Simulation summary

Q: What does r2SCAN+rVV10 give for ordered Ba₀.₂Ca₀.₈Te in P6₃/mmc, no. 194?
A: The formation energy is -1.94 eV/atom.

Task: estimate the r2SCAN+rVV10 result for a neutral Se vacancy in ordered Mg₀.₇₅Hg₀.₂₅Se in P4̄3m, no. 215.
Answer: change of the net moment by a vacancy 0.00 μB